Calculated properties

Formula & Space group & System & Functional & Calculated smallest direct gap [eV] \\
\hline
ordered InGa$_{0.5}$Al$_{0.5}$O$_3$ & P-6m2 & - & RPBE+D3 & 1.992 \\
AgAlMo₂O₈ & #3 & ε_biax = -4.5% in the (001) plane & HSE06@PBE & 2.253 \\
GaB$_2$As$_3$ & Imm2 & (001)-plane biaxial strain: -0.5% & HSE06@PBE & 1.514 \\
GaAl$_2$BN$_4$ & Pm & - & r2SCAN & 4.142 \\